{"compound": "Cd4As2S", "space_group": "P3m1", "system": "(11-20) surface, 6.7 Å film", "method": "GGA-PBEsol", "mean distance to the nearest neighbour [Å]": 2.502, "distance between the film's outermost nuclei [Å]": 5.079, "shortest distance between two atoms [Å]": 2.378}
{"compound": "HfTa2C3(001) surface", "space_group": "Immm", "system": "19.2 Å film", "method": "GGA-PBE", "density of states within about 0.2 eV of the Fermi level [states/eV per atom]": 0.284}
{"compound": "Pd5InP", "space_group": "P4/mmm", "system": "substitutional Se on the P site (Se_P), 1 in 4", "method": "r2SCAN meta-GGA", "lattice constant a [Å]": 3.984, "lattice constant c [Å]": 6.973, "mean distance from the doped site to its 8 nearest neighbours [Å]": 2.510, "change in volume per atom [%]": 1.589}
{"compound": "LiCdPtSn", "space_group": "F-43m", "system": "neutral Pt vacancy (V_Pt), 32-atom cell", "method": "DFT-LDA", "density of states within about 0.4 eV of the Fermi level [states/eV per atom]": 0.260}
{"compound": "1T-niobium diselenide", "system": "substitutional Bi on the Nb site (Bi_Nb), 11.1% Bi", "method": "r2SCAN+D3(BJ)", "lattice constant a [Å]": 3.588, "lattice constant c [Å]": 6.120, "mean distance from the doped site to its 6 nearest neighbours [Å]": 2.780, "change in volume per atom [%]": 4.229}
{"compound": "W2Ag", "space_group": "Fmmm", "method": "r2SCAN+rVV10", "volume [Å³/atom]": 16}
{"compound": "Janus SnSSe", "system": "isolated sheet, 3 layers", "method": "HSE06@PBE", "theoretical smallest direct gap [eV]": 1.682}
{"compound": "ScBiGa2O6", "space_group": "R3", "method": "B3LYP", "theoretical band gap [eV]": 4.7}